First-principles data

With DD-r2SCAN, we obtain for the Si-vacancy pair (Si<sub>As</sub>–V<sub>Ga</sub>) in zinc-blende gallium arsenide [F-43m] (net spin 0 μB at charge -2 and 1 μB at charge -3) (remark: the pair isn't bound at some charges; such barriers missed their lab check, and real ones can be far lower) a classical capture barrier from the configuration-coordinate curves (electron capture at charge -2) of 0.02 eV, a Marcus capture barrier (electron capture at charge -2) of 0.02 eV and a Marcus capture barrier (hole capture at charge -3) of 1.56 eV.
Calculations on a Pd atom occupying an Al lattice site (Pd<sub>Al</sub>) in w-aluminum nitride (net spin 1 μB at charge +2 and 2 μB at charge +1) with hybrid DFT (HSE06) (remark: such barriers missed their lab check, and real ones can be far lower) yield a classical capture barrier from the configuration-coordinate curves (hole capture at charge +1) of 0.06 eV and a Marcus capture barrier (hole capture at charge +1) of 0.06 eV.
Calculations on a Sc atom occupying a Ce lattice site (Sc<sub>Ce</sub>) in ceria (CeO<sub>2</sub>) (net spin 1 μB at charge 0 and 0 μB at charge -1) with HISS (remark: the carrier changes its orbital on the way; such barriers missed their lab check, and real ones can be far lower) yield a classical capture barrier from the configuration-coordinate curves (electron capture at charge 0) of 0.33 eV, a Marcus capture barrier (electron capture at charge 0) of 0.45 eV and a Marcus capture barrier (hole capture at charge -1) of 0.01 eV.
With DD-r2SCAN, we obtain for a C atom occupying an O lattice site (C<sub>O</sub>) in hafnium oxide [Pca2<sub>1</sub>] (on the O site with 4 Hf neighbours at a mean 2.18 Å, net spin 1 μB at charge +5 and 0 μB at charge +4) (remark: it has rearranged away from the named sites; one charge is never the lowest (negative U); an unsure charge correction; a lower structure may be missing; such barriers missed their lab check, and real ones can be far lower) a classical capture barrier from the configuration-coordinate curves (electron capture at charge +5) of 2.28 eV, a Marcus capture barrier (electron capture at charge +5) of 1.51 eV, a classical capture barrier from the configuration-coordinate curves (hole capture at charge +4) of 0.03 eV and a Marcus capture barrier (hole capture at charge +4) of 0.02 eV.
Calculations on As on Si's site next to interstitial H in 4H-SiC [P63mc] (on the quasi-cubic site of Si, net spin 0 μB at charge +2 and 1 μB at charge +1, in a metastable form at charge +2) with DFT (r2SCAN) (remark: one charge is never the lowest (negative U); the pair isn't bound at some charges; the carrier changes its orbital on the way; one vibration describes it poorly; such barriers missed their lab check, and real ones can be far lower) yield a classical capture barrier from the configuration-coordinate curves (hole capture at charge +1) of 0.00 eV.
Calculations on the As-F pair (As<sub>N</sub>–F<sub>N</sub>) in wurtzite gallium nitride (net spin 0 μB at charge +2 and 1 μB at charge +1, in a metastable form at charge +2) with DD-r2SCAN (remark: one charge is never the lowest (negative U); one vibration describes it poorly; from an extrapolated curve; such barriers missed their lab check, and real ones can be far lower) yield a classical capture barrier from the configuration-coordinate curves (electron capture at charge +2) of 0.02 eV, a Marcus capture barrier (electron capture at charge +2) of 0.02 eV and a Marcus capture barrier (hole capture at charge +1) of 0.26 eV.
With DD-r2SCAN, we obtain for La on Hf's site in HfZrO4 [Pc] (net spin 1 μB at charge 0 and 0 μB at charge -1) (remark: the same atoms are lower as another defect; such barriers missed their lab check, and real ones can be far lower) a classical capture barrier from the configuration-coordinate curves (electron capture at charge 0) of 1.98 eV.
With HISS, we obtain for N on O's site next to a vacancy of O in alpha-Al2O3 [R-3c] (net spin 0 μB at charge +3 and 1 μB at charge +2, in a metastable form at charge +2) (remark: it has rearranged away from the named sites; a lower electronic state was found; one vibration describes it poorly; such barriers missed their lab check, and real ones can be far lower) a classical capture barrier from the configuration-coordinate curves (hole capture at charge +2) of 0.69 eV and a Marcus capture barrier (hole capture at charge +2) of 0.31 eV.